Computed values

Within BEEF-vdW on rescaled rev-vdW-DF2 geometries, Ru(10-11) with one top-layer Ru atom replaced by Ta (remark: the same calculation in rev-vdW-DF2 missed its lab check on pure metals) is found to have a substitution energy of Ta for Ru relative to bulk Ta and bulk Ru of -0.79 eV and a solute segregation energy (zero at the corresponding site 4.4 Å deep, negative where this site is more stable) of 0.01 eV.